Simulation summary

Formula & System & Method & Remark & Result \\
\hline
a-HfO2 (6.7 OH/nm²) & reaction O-H* + Ge2H6 → O-GeH3* + GeH4, 1.19 nm² supercell & ωB97M-V//r²SCAN+rVV10 & not checked against measurements; one patch of a glass that a learned potential made & E(adsorbed products) − E(separated reactants) -0.50 eV; energy of the separated products relative to the separated reactants 0.00 eV; energy cost of desorbing the volatile by-product 0.50 eV \\
bare TiN(100) surface & reaction [C6H6N]* + Ru(chd)(CO)3 → [C6H6N]Ru(chd)(CO)2* + CO (Ru(chd)(CO)3 = tricarbonyl(1,3-cyclohexadiene)ruthenium) at a full inhibitor layer of aniline (bound by aniline → C6H6N* + ½ H2; 4.5 per nm²), less one molecule per cell,, 1.78 nm² supercell & rev-vdW-DF2//r²SCAN+rVV10 & not checked against measurements & E(adsorbed products) − E(separated reactants) 1.02 eV \\